First-principles data

Q: What does rev-vdW-DF2 give for CCHCHCHC* → CHCHCHC* + C* on Ru(0001) (remark: this method missed its lab check)?
A: The forward barrier Ea,fwd, referenced to the adsorbed reactant is 1.68 eV.

Q: What does r²SCAN+rVV10 give for a Si atom (bonded to 2 H, and to 2 Ni of the surface) of intact adsorbed SiH2I2 on bare NiAl(110) (coverage 1.08 per nm²) (remark: partly dissociated, with a bond stretched by over 18%)?
A: The r(Si-H) is 1.49 Å, the Si(adsorbate)-Ni(surface) bond distance is 2.29 Å and the vertical offset Δz from the highest non-H atom of the pre-adsorption surface is 1.9 Å.

Q: What does r²SCAN+rVV10//rev-vdW-DF2 give for CHCH(C)O* → CHCHO* + C* on Mo(111) (remark: the same calculation in rev-vdW-DF2 missed its lab check)?
A: The forward barrier Ea,fwd, referenced to the adsorbed reactant is 0.95 eV.

Task: estimate the HSE06 ΔSCF on r²SCAN geometries result for a hydroxyl's O at interstitial H (charge -1; with two electrons trapped on metals) in amorphous phase of In-Ga-Zn-O with 1:1:2 cation stoichiometry (remark: a learned potential made the glass; some sites may ionize in a larger cell; some sites aren't minima in HSE06; most sites include a lasting rearrangement of the glass; most sites are probably less stable than at charge +1).
Answer: site-to-site variation (1σ) in the O 1s core-level shift across 21 sites 0.44 eV